When NbRhIr2 [P4/mmm] (on the lattice of NbRhCo2) is calculated with r²SCAN, the calculated band-gap energy is 0.00 eV.
When KIBr2 [P63/mmc, #194] is calculated with vdW-DF3-opt1, the calculated band-gap energy is 1.53 eV.
We ran SG4 on Ag5Sn [P-62m] and found that its calculated band-gap energy is 0.00 eV.
We ran r²SCAN on TaVB4 [P6/mmm, #191] (in the unit cell of ScVB4) and found that its calculated band-gap energy is 0.00 eV.
We ran GGA-PBEsol on Sr2MgBi2 [Cmc21, #36] and found that its calculated band-gap energy is 0.50 eV.
We ran HSE on Rb2HgGeSe4 [I-42m, #121] (under biaxial strain of -1% in the (100) plane) and found that its calculated band-gap energy is 2.48 eV.
We ran HSE on MgCd3S2Se2 [R3m, #160] (at p = 6 GPa) and found that its calculated band-gap energy is 1.98 eV.
We ran rev-vdW-DF2 on HfMoSi2C4 [P3m1, #156] (under biaxial strain of -2% in the (0001) plane) and found that its calculated band-gap energy is 0.00 eV.
When Mo3Rh [Pm-3n, #223] is calculated with GGA-PBEsol, the calculated band-gap energy is 0.00 eV.
When Cs2AuAs [Cmcm, #63] (under biaxial strain of +0.75% in the (001) plane) is calculated with LDA (remark: doubtful: it relaxed to a cell whose proportions differ from the given one's by over 8%), the calculated band-gap energy is 0.67 eV.
We ran GGA-PBEsol on VAgZn2 [P4/mmm, #123] (in the unit cell of VAgAl2) and found that its calculated band-gap energy is 0.00 eV.
When NaAg3HfS4 [P-43m] is calculated with HSE, the calculated band-gap energy is 2.44 eV.
We ran HISS on KNaYScTe4 [P2/m, #10] and found that its calculated band-gap energy is 2.04 eV.
When CoPd3Ni4 [P4/mmm, #123] is calculated with HSE (remark: doubtful: the cell isn't fully relaxed), the calculated band-gap energy is 0.00 eV.
We ran HSE12s on SrAuSi [I-4m2, #119] and found that its calculated band-gap energy is 0.00 eV.
We ran HSEsol on In3GaNSb3 [Pm, #6] and found that its calculated band-gap energy is 0.00 eV.